First-principles data

r2SCAN with HSE06 band edges gives Co substituting for Cu in AgCuAl2Se4 (I-42m, no. 121) (remark: further charges may be stable) a N_unpaired (q = +1) of 3 and a N_unpaired (q = 0) of 2. DFT-HSE06 gives a Mo antisite on the Er site in ErMoO4F (P21/c, no. 14) (remark: 4f levels left out) a (-/0) level relative to the valence band maximum of 4.67 eV and a (-/0) level's depth below the conduction band minimum of 0.57 eV. DFT-r2SCAN predicts that Al on Ge's site next to Bi on Ge's site in diamond-cubic Ge (Fd-3m) has an energy of the lowest-lying structure found with net charge 0 and pair distance 4.01 Å, referenced to the closest pair of 0.15 eV, an energy of the lowest-lying structure found with net charge 0 and pair distance 4.71 Å, referenced to the closest pair of 0.16 eV and an energy of the lowest-lying structure found with net charge 0 and pair distance 5.68 Å, referenced to the closest pair of 0.21 eV. DFT-HSE06 gives P substituting for Cr in CrO3 (Ama2, no. 40) a (2+/3+) level relative to the valence band maximum of 0.46 eV, a (2+/3+) level's depth below the conduction band minimum of 2.95 eV, a (0/+) level relative to the valence band maximum of 1.38 eV, a (0/+) level's depth below the conduction band minimum of 2.04 eV, a (-/0) level relative to the valence band maximum of 2.40 eV and a (-/0) level's depth below the conduction band minimum of 1.01 eV. r2SCAN+rVV10 predicts that a (10-2)-oriented surface of monoclinic MnSb2S4 (terminated by S over S, S and Sb) has a depth of empty surface states below the conduction band minimum of 0.56 eV and an average surface stress (f_xx + f_yy)/2 (positive in tension) of 0.6 N/m. r2SCAN+rVV10 predicts that BeTe (R-3m) has an E_f of -0.33 eV per atom. r2SCAN+rVV10 with HSE06 band edges predicts that interstitial Se in BiInSe3 (R3m) (in the growth that favours it most) (remark: further charges may be stable) has a defect formation energy with E_F halfway between the VBM and CBM of 1.64 eV. DFT-r2SCAN predicts that a (010)-oriented surface of AlVMoO7 (Pnma, no. 62) (terminated by 2 O over AlVMoO3, from the bulk band edges) has an ionisation energy of 8.86 eV.